Simulation summary

compound	symmetry	case	functional	result
MoPt	Pmma	under +2.4% shear between [010] and [001]	HISS	density of states within about 0.2 eV of the Fermi energy 0.331 states/eV per atom; average v$_F$ 6.865 10⁵ m/s; strain energy per atom 4.042 meV per atom; τ 3.646 GPa
NbW	Cmmm	-	r²SCAN+D3(BJ)	density of states within about 0.2 eV of the Fermi energy 0.646 states/eV per atom; average v$_F$ 7.337 10⁵ m/s; isotropically averaged Drude plasma energy 8.165 eV; direction-averaged ρλ 6.805 10⁻¹⁶ Ω m²